First-principles data

| Compound | Symmetry | Method | Result |
|---|---|---|---|
| Ca6AgAuIn4 | #139 | r2SCAN+D3(BJ)-ATM | electronic DOS in a window of about ±0.4 eV centered on the Fermi energy 0.488 states/eV per atom; alloy formation enthalpy from the P4/mmm parent compounds Ca3AgIn2 and Ca3AuIn2 0.554 meV/atom |
| Sr2MgCdAl8 | Immm | DFT-PBEsol | electronic DOS in a window of about ±0.4 eV centered on the Fermi energy 0.475 states/eV per atom; maximum zone-centre vibrational frequency of the computational cell 313.2 cm-1; alloy formation enthalpy from the P6/mmm parent compounds SrMgAl4 and SrCdAl4 0.288 meV/atom |